{"formula": "tetragonal MnAuAg (100) surface", "sg": "I4mm, tetragonal", "case": "6.6 Å film", "xc": "HSEsol", "remark": "doubtful: it includes the strain energy of another functional's geometry", "E_surf [J/m^2]": 1.36}
{"formula": "orthorhombic Pd₂B (001) surface", "sg": "Pnnm, orthorhombic", "case": "4.7 Å film", "xc": "LDA", "remark": "doubtful: it includes the strain energy of another functional's geometry", "E_surf [J/m^2]": 2.46}
{"formula": "MgLu2Ge2", "sg": "P4/mbm", "case": "(100) surface, 14.1 Å film", "xc": "GGA-PBEsol", "E_surf [J/m^2]": 1.55}
{"formula": "GaAlB2P4", "sg": "Cm", "case": "(010) surface, 7.0 Å film", "xc": "GGA-PBEsol", "E_surf [J/m^2]": 1.03}
{"formula": "tetragonal Mg₂LaPd₂ (100) surface", "sg": "I4/mmm, tetragonal", "case": "4.1 Å film", "xc": "PET-OMat-S (machine-learned potential)", "E_surf [J/m^2]": 0.87}
{"formula": "monoclinic Sr₂Ag₂Ge (010) surface", "sg": "C2/c, monoclinic", "case": "11.9 Å film", "xc": "r²SCAN", "E_surf [J/m^2]": 0.74}
{"formula": "hexagonal TaNiGa (10-10) surface", "sg": "P-62m, hexagonal", "case": "21.7 Å film", "xc": "r²SCAN", "E_surf [J/m^2]": 2.72}
{"formula": "monoclinic CdSnGe₂O₆ (001) surface", "sg": "C2/c, monoclinic", "case": "10.5 Å film", "xc": "HISS", "remark": "doubtful: it includes the strain energy of another functional's geometry", "E_surf [J/m^2]": 0.52}